First-principles data

1. diamond cubic Si (space group Fd-3m), Ga on Si's site next to interstitial Fe, charge +1, spin 2, about Cs symmetry, nucleus: Si with 4 Si at 2.36 to 2.42 Å and 1 Fe at 2.72 Å, 2.72 Å from the atom with the most spin: r2SCAN on HSE06 geometries (remark: the isotropic part lacks core polarization) isotropic ²⁹Si hyperfine coupling a -6.38 MHz, axial ²⁹Si hyperfine coupling b (A∥ = a + 2b) -1.39 MHz
2. 4H-silicon carbide (space group P63mc, No. 186), carbon self-interstitial next to phosphorus incorporated on the silicon sublattice, 4H polytype, charge +1, spin 1, on the hexagonal site of Si, about Cs symmetry, nucleus: Si with 4 C at 1.79 to 1.88 Å, 1.79 Å from the atom with the most spin, mean of 2 alike: PBEsol on HSE06 geometries (remark: the isotropic part lacks core polarization) isotropic ²⁹Si hyperfine coupling a -33.6 MHz, axial ²⁹Si hyperfine coupling b (A∥ = a + 2b) -4.39 MHz
3. β-silicon nitride, silicon–nitrogen divacancy, charge 0, spin 1/2, on the N site with 3 Si at a mean 1.73 Å, about Cs symmetry, nucleus: Si with 4 N at 1.73 to 1.74 Å, 4.04 Å from the atom with the most spin, mean of 2 alike: PBEsol on HSE06 geometries (remark: the isotropic part lacks core polarization) isotropic ²⁹Si hyperfine coupling a -2.43 MHz, axial ²⁹Si hyperfine coupling b (A∥ = a + 2b) -0.52 MHz
4. alpha-quartz silica, oxygen self-interstitial next to tin incorporated on the silicon sublattice, charge +1, spin 1/2, about C1 symmetry, nucleus: Si with 4 O at 1.58 to 1.74 Å, 2.32 Å from the atom with the most spin: PBEsol on HSE06 geometries (remark: the isotropic part lacks core polarization) isotropic ²⁹Si hyperfine coupling a 11.5 MHz, axial ²⁹Si hyperfine coupling b (A∥ = a + 2b) -0.73 MHz